Simulation summary

DFT-HSE06 gives an N atom (bonded to 2 Si at 1.62 to 1.68 Å with an angle of 132°; 4.0 Å from the defect's centre; 0.4 Å into the amorphous Si3N4 from the interface) at a Si vacancy (charge 0; 2.5 Å into the Si from the interface) in a stack of Si(001) with an overlayer of Si3N4 (remark: one small model of the interface; atoms move off their sites) a ground-state N partial charge from intrinsic atomic orbitals of -1.05 e.
DFT-HSE06 predicts that an N atom (bonded to 1 H at 1.02 Å, 1 Al at 1.92 Å and 2 Ga at 1.94 to 1.97 Å; 3.6 Å from the defect's centre; 0.9 Å into the Al0.25Ga0.75N from the interface at the N face (000-1) of Al0.25Ga0.75N) at an N vacancy (charge +3; 2.3 Å into the amorphous Si3N4 from the interface at the N face (000-1) of Al0.25Ga0.75N) in a stack of Si3N4 on the polar faces of Al0.25Ga0.75N (remark: one small model of the interface; includes a wider rearrangement of the stack; atoms move off their sites; the defect has rebonded away from its first site; a lower structure may be missing) has a ground-state N partial charge from intrinsic atomic orbitals of -0.88 e.
DFT-HSE06 gives an N atom (bonded to 3 N at 1.52 to 1.54 Å; 0.2 Å from the defect's centre; 6.0 Å into the GaN from the interface at the Ga face (0001) of GaN) at a Ga vacancy (charge +3; 6.1 Å into the GaN from the interface at the Ga face (0001) of GaN) in a stack of Al2O3 on (0001) GaN (remark: one small model of the interface; the glass has partly ordered; atoms move off their sites) a ground-state N partial charge from intrinsic atomic orbitals of 0.03 e.
DFT-HSE06 gives an N atom (bonded to 1 N at 1.43 Å and 2 Si at 1.72 to 1.74 Å; 3.5 Å from the defect's centre; 3.0 Å into the amorphous Si3N4 from the interface) at interstitial O (charge 0; 0.5 Å into the amorphous Si3N4 from the interface) in a stack of SiO2/Si3N4 stack (remark: one small model of the interface) a ground-state N partial charge from intrinsic atomic orbitals of -0.75 e.